DFT results

zinc-blende ZnS (F-43m), +3% uniaxial strain along [001], other dimensions held by Stillinger-Weber (force field) -> E_strained − E_unstrained 5.185 meV per atom, longitudinal stress in uniaxial tension (+) or compression (−) 2.733 GPa